crystal & space group & system & method & remark & result \\
\hline
sapphire (Al2O3) & - & magnesium at the aluminum position next to magnesium at the aluminum position & PBE0 & the host may rearrange around Mg_Al–Mg_Al(+2) & binding energy (positive if they attract) (Mg_Al(+1) + Mg_Al(+1) → Mg_Al–Mg_Al(+2)) -0.06 eV \\
baddeleyite-type HfO2 & - & zirconium at the hafnium position next to niobium at the hafnium position & PBE0 & - & binding energy (positive if they attract) (Nb_Hf(+1) + Zr_Hf(0) → Nb_Hf–Zr_Hf(+1)) 0.01 eV; binding energy (positive if they attract) (Nb_Hf(0) + Zr_Hf(0) → Nb_Hf–Zr_Hf(0)) 0.01 eV; binding energy (positive if they attract) (Nb_Hf(-1) + Zr_Hf(0) → Nb_Hf–Zr_Hf(-1)) 0.03 eV \\
monoclinic ZrO2 & P21/c & tantalum at the zirconium position next to chlorine at the oxygen position & DFT-HSE06 & the host may rearrange around Cl_O(+3) & binding energy (positive if they attract) (Cl_O(+3) + Ta_Zr(+1) → Cl_O–Ta_Zr(+4)) -0.54 eV \\
2H-WSe2 & - & selenium vacancy next to oxygen at the selenium position & DFT-r2SCAN & - & binding energy (positive if they attract) (O_Se(0) + v_Se(0) → O_Se–v_Se(0)) 0.23 eV; binding energy (positive if they attract) (O_Se(0) + v_Se(-1) → O_Se–v_Se(-1)) 0.25 eV \\
c-BN & - & nitrogen vacancy next to silicon at the boron position & DFT-r2SCAN & v_N can rearrange into a lower defect & binding energy (positive if they attract) (Si_B(+1) + v_N(+1) → Si_B–v_N(+2)) 0.52 eV; binding energy (positive if they attract) (Si_B(+1) + v_N(0) → Si_B–v_N(+1)) 2.54 eV; binding energy (positive if they attract) (Si_B(+1) + v_N(-1) → Si_B–v_N(0)) 4.48 eV; binding energy (positive if they attract) (Si_B(0) + v_N(-1) → Si_B–v_N(-1)) 6.14 eV; binding energy (positive if they attract) (Si_B(-1) + v_N(-1) → Si_B–v_N(-2)) 7.24 eV \\
GaAs & - & silicon at the arsenic position next to magnesium at the gallium position & DFT-r2SCAN & - & binding energy (positive if they attract) (Mg_Ga(-1) + Si_As(-1) → Mg_Ga–Si_As(-2)) -0.87 eV \\
Si & - & fluorine at an interstitial site next to a substitutional tellurium atom & DFT-HSE06 & - & binding energy (positive if they attract) (Fermi level at the valence band's top) -0.11 eV; binding energy (positive if they attract) (Fermi level at mid-gap) 1.04 eV; binding energy (positive if they attract) (Fermi level at the conduction band's bottom) 0.98 eV; binding energy (positive if they attract) (between neutral defects) 1.66 eV \\
2H-WS2 & P63/mmc & hydrogen at an interstitial site next to a tungsten vacancy & DFT-HSE06 & v_W(-3) may not be converged & binding energy (positive if they attract) (Fermi level at the conduction band's bottom) 1.99 eV \\
wurtzite GaN & P63mc & O on N's site next to Si on Ga's site & DFT-HSE06 & - & binding energy (positive if they attract) (Fermi level at the valence band's top) -0.76 eV; binding energy (positive if they attract) (Fermi level at mid-gap) -0.76 eV; binding energy (positive if they attract) (Fermi level at the conduction band's bottom) -0.68 eV; binding energy (positive if they attract) (between neutral defects) -0.68 eV \\
zircon-type HfSiO4 & - & hydrogen at an interstitial site next to phosphorus at the silicon position & PBE0 & the host may rearrange around P_Si–H_i(-6); some electrons of P_Si–H_i(-6) may be the host's own; P_Si–H_i(-6) may not be converged; some electrons of P_Si(-5) may be the host's own; P_Si(-5) may not be converged & binding energy (positive if they attract) (P_Si(-5) + H_i(-1) → P_Si–H_i(-6)) -0.17 eV \\
CuAu-I ordered InGaAs2 & P-4m2 & Be on Ga's site next to C on As's site, an ordered alloy & DFT-HSE06 & - & binding energy (positive if they attract) (Be_Ga(-1) + C_As(-1) → Be_Ga–C_As(-2)) -0.49 eV \\
monoclinic Ga2O3 & - & germanium at the gallium position next to iron at the gallium position & DFT-HSE06 & - & binding energy (positive if they attract) (Fermi level at the host's own trapped hole's level) -0.26 eV; binding energy (positive if they attract) (Fermi level at mid-gap) 0.02 eV; binding energy (positive if they attract) (Fermi level at the conduction band's bottom) 0.49 eV; binding energy (positive if they attract) (between neutral defects) 0.87 eV \\
Ge & - & substitutional silicon atom next to a substitutional antimony atom & DFT-HSE06 & - & binding energy (positive if they attract) (Fermi level at the valence band's top) -0.01 eV; binding energy (positive if they attract) (Fermi level at mid-gap) -0.01 eV; binding energy (positive if they attract) (Fermi level at the conduction band's bottom) -0.01 eV; binding energy (positive if they attract) (between neutral defects) -0.01 eV \\
bixbyite Y2O3 & - & calcium at the yttrium position next to calcium at the yttrium position & PBE0 & - & binding energy (positive if they attract) (Ca_Y(0) + Ca_Y(0) → Ca_Y–Ca_Y(0)) 0.68 eV; binding energy (positive if they attract) (Ca_Y(-1) + Ca_Y(-1) → Ca_Y–Ca_Y(-2)) -0.37 eV \\
AlN & - & hydrogen at an interstitial site next to gallium at the aluminum position & PBE0 & - & binding energy (positive if they attract) (Ga_Al(0) + H_i(+1) → Ga_Al–H_i(+1)) 0.00 eV; binding energy (positive if they attract) (Ga_Al(0) + H_i(-1) → Ga_Al–H_i(-1)) 0.04 eV \\
cubic ZnS & - & sodium at the zinc position next to aluminum at the zinc position & DFT-r2SCAN & - & binding energy (positive if they attract) (Al_Zn(+1) + Na_Zn(-1) → Al_Zn–Na_Zn(0)) 0.49 eV \\
zinc-blende InP & F-43m & Mg on In's site next to Mg on In's site & DFT-HSE06 & - & binding energy (positive if they attract) (Fermi level at mid-gap) -0.30 eV; binding energy (positive if they attract) (Fermi level at the conduction band's bottom) -0.30 eV \\
cubic BAs & F-43m & arsenic vacancy next to silicon at the arsenic position & DFT-HSE06 & Si_As–v_As(0) can rearrange into a lower defect; v_As(0) can rearrange into a lower defect & binding energy (positive if they attract) (Fermi level at mid-gap) 0.43 eV; binding energy (positive if they attract) (between neutral defects) 1.34 eV \\
4H-SiC & P63mc & vanadium at the silicon position next to sulfur at the carbon position & DFT-r2SCAN & - & binding energy (positive if they attract) (S_C(+2) + V_Si(+1) → S_C–V_Si(+3)) 0.04 eV; binding energy (positive if they attract) (S_C(+2) + V_Si(0) → S_C–V_Si(+2)) 0.93 eV; binding energy (positive if they attract) (S_C(+2) + V_Si(-1) → S_C–V_Si(+1)) 1.98 eV; binding energy (positive if they attract) (S_C(+1) + V_Si(-1) → S_C–V_Si(0)) 1.62 eV \\
wurtzite BeO & P63mc & vacancy of O next to a vacancy of O & DFT-HSE06 & v_O–v_O(+4) may not be converged & binding energy (positive if they attract) (v_O(+2) + v_O(+2) → v_O–v_O(+4)) -2.25 eV \\
bixbyite In2O3 & - & oxygen vacancy next to magnesium at the indium position & DFT-HSE06 & - & binding energy (positive if they attract) (Mg_In(0) + v_O(+2) → Mg_In–v_O(+2)) 0.50 eV; binding energy (positive if they attract) (Mg_In(-1) + v_O(+2) → Mg_In–v_O(+1)) 1.09 eV \\
ZrSiO4 & I41/amd & yttrium at the zirconium position next to nitrogen at the oxygen position & PBE0 & the host may rearrange around N_O–Y_Zr(+1) & binding energy (positive if they attract) (N_O(+2) + Y_Zr(-1) → N_O–Y_Zr(+1)) 0.73 eV \\
ZnO & - & gallium at the zinc position next to chlorine at the oxygen position & DFT-r2SCAN & - & binding energy (positive if they attract) (Cl_O(+1) + Ga_Zn(+1) → Cl_O–Ga_Zn(+2)) -0.89 eV \\
A-type La2O3 & - & silicon at the lanthanum position next to silicon at the lanthanum position & DFT-HSE06 & the host may rearrange around Si_La–Si_La(-2) & binding energy (positive if they attract) (Fermi level at the conduction band's bottom) 0.88 eV \\